{"compound": "decomposition of surface-bound N2O to surface-bound NO and N on Ir(111) with 9.7 coadsorbed O atoms per nm²", "system": "1.03 nm² cell", "method": "r2SCAN+rVV10//rev-vdW-DF2", "remark": "not checked against measurements; the layer rearranges into a higher form than its reference, and a lower one may exist; the search may have missed a lower arrangement of the layer", "ΔEr (each adsorbed species calculated separately) [eV]": 0.52}
{"compound": "OH-terminated a-SiO2, 4.1 OH/nm²", "system": "etch step (*O)SiF3 + HF(g) + NH3(g) → *OH + NH3(g) + SiF4(g) (HF breaking the last Si-O back bond, with NH3 as the proton's relay; once the site has reacted with 2 HF), at a site where one Si atom starts bonded to F at 1.57, F at 1.57, F at 1.57, O at 1.59 Å, 1.45 nm² cell", "method": "ωB97M-V//r2SCAN+rVV10 with a CCSD(T) cluster correction", "remark": "not checked against measurements; a structure isn't fully relaxed; one patch of a glass that a learned potential made; one site of one small amorphous model; the surface is metastable, as it has a lower form", "ΔE_rxn (separated reactants → separated products) [eV]": 0.01, "reaction energy before product desorption, relative to the separated reactants [eV]": -0.90}
{"compound": "the reaction Zr(N(CH3)2)* → Zr* + N(CH3)2* on Al-terminated D023-ZrAl3(110)", "method": "RPBE//rev-vdW-DF2", "remark": "this method puts whole depositions too far uphill", "ΔEr (each adsorbed species calculated separately) [eV]": 0.25}
{"compound": "reaction Hf(HN(CH3)2)(N(CH3)2)2Cp(NH)* → Hf(N(CH3)2)2Cp(NH)* + HN(CH3)2* on Hf/N-terminated HfN(100)", "method": "RPBE//rev-vdW-DF2", "remark": "this method puts whole depositions too far uphill", "ΔEr (each adsorbed species calculated separately) [eV]": -0.72}
{"compound": "reaction C5H6* → C5H5* + H* on the Rh(100) surface", "method": "RPBE//rev-vdW-DF2", "remark": "not checked against measurements", "ΔEr (each adsorbed species calculated separately) [eV]": -0.64}
{"compound": "CH3CH(CH2)CH3 ligand loss from adsorbed Al(CH3CH(CH2)CH3)2, Al(CH3CH(CH2)CH3)2* → Al(CH3CH(CH2)CH3)* + CH3CH(CH2)CH3*, on the Al-terminated NiAl(100) surface", "method": "RPBE//rev-vdW-DF2", "remark": "this method puts whole depositions too far uphill", "ΔEr (each adsorbed species calculated separately) [eV]": -1.08}
{"compound": "HCOOH* → CHOH* + O* on Mo(321) precovered with 9.0 CO/nm²", "system": "1.11 nm² cell", "method": "r2SCAN+rVV10//rev-vdW-DF2", "remark": "not checked against measurements; the surface itself rearranges; the layer rearranges into a higher form than its reference, and a lower one may exist; the layer has a lower arrangement that the search missed; the search may have missed a lower arrangement of the layer", "ΔEr (each adsorbed species calculated separately) [eV]": -0.82}
{"compound": "reaction Ru(Me-amd)2(CO)2* → Ru(Me-amd)2(CO)* + CO* on Al/Ru-terminated RuAl(110)", "system": "Me-amd: N,N'-dimethylacetamidinate", "method": "optB88-vdW//rev-vdW-DF2", "remark": "this method puts whole depositions too far uphill", "ΔEr (each adsorbed species calculated separately) [eV]": -0.69}